Computed values

HSE06 on r2SCAN geometries gives an In atom (neighbours O at 1.98, 2.06, 2.10 and 2.12 Å; nearest metal Ga at 2.95 Å; 2.35 Å from the defect) at an O vacancy (charge +2; the missing O was bonded to 1 In, 1 Ga and 1 Zn; nearest metals Zn at 2.0 Å, In at 2.3 Å, Ga at 2.5 Å, Zn at 3.1 Å and In at 3.3 Å) in a-InGaZnO$_{4}$ obtained at a quenching rate of 270 K ps⁻¹ (remark: such values missed their lab check, which had only other elements; a learned potential made the glass) a quadrupole coupling C_Q of ¹¹⁵In of -437 MHz and a field-gradient asymmetry η of 0.47.
r2SCAN meta-GGA gives an In atom (bonded to 5 O; 2.97 Å from the defect) at interstitial H (charge +1; as a hydroxyl; nearest metals In at 2.6 Å, In at 2.7 Å, Ga at 2.9 Å, In at 3.0 Å and Ga at 3.1 Å) in amorphous In-Ga-Zn oxide (In:Ga:Zn = 3:1:2) (remark: such values missed their lab check, which had only other elements; a learned potential made the glass) a quadrupole coupling C_Q of ¹¹⁵In of -192 MHz and a field-gradient asymmetry η of 0.83.